First-principles data

| formula | case | functional | remark | result |
|---|---|---|---|---|
| α-quartz SiO₂(0001) with 9.7 nm⁻² of geminal silanols and 0.7 nm⁻² of added HF | recoil ejection of H2O from the surface, kick along the outward normal to the group H2O as a whole, which has no covalent bonds to the surface and whose O lies 0.68 Å below the highest atom, 1.44 nm² cell at 0 K, one trajectory after a recoil of 0.7894 eV | r²SCAN molecular dynamics | may be off, as the trajectory didn't conserve energy well | gain in potential energy (at 17.8 fs) 0.10 eV; gain in potential energy (at 37.3 fs) 0.28 eV; gain in potential energy (at 61.3 fs) 0.45 eV; gain in potential energy (at 88.3 fs) 0.55 eV |
| (-111) facet of monoclinic HfO₂ with an added HBr loading of 0.8 per nm² on the formerly bare surface | recoil ejection of HfBr from the surface, kick along the outward normal to the group HfBr as a whole with ligands that it shared with its neighbours, which has 6 Hf-O and 2 Br-Hf bonds to the surface and whose Hf lies 2.03 Å below the highest atom, 1.31 nm² cell at 0 K, one trajectory after a recoil of 22.89 eV | r²SCAN molecular dynamics | - | gain in potential energy (at 116.8 fs) 12.53 eV; gain in potential energy (at 142.3 fs) 12.62 eV; gain in potential energy (at 169.3 fs) 13.29 eV; gain in potential energy (at 200.8 fs) 14.73 eV; gain in potential energy (at 233.8 fs) 16.02 eV; gain in potential energy (at 269.8 fs) 16.36 eV |